Calculated properties

HfO2:Ce (Pca2₁, Ce on 6.25% of cation sites), (111) film at +2% biaxial strain, one quasi-random Hf30Ce2O64 cell by r2SCAN+rVV10 -> ECN(Ce) 6.6, mean Ce bond length 2.271 Å, ECN(Hf) 6.7, mean Hf bond length 2.144 Å, ECN(O) 3.4, mean O bond length 2.149 Å